Within r2SCAN+rVV10, an F atom (bonded to C; one of 6 alike) of intact adsorbed hexafluoroacetylacetone (enol) on β-Si3N4 (0001) surface without adsorbates (coverage 0.67 per nm²) (remark: the surface is metastable, as it has a lower form; at best metastable, as a reacted form is lower) is found to have a bonded F–C distance of 1.34 angstrom and a z coordinate relative to the highest non-hydrogen atom of the slab without adsorbate of 2.0 angstrom.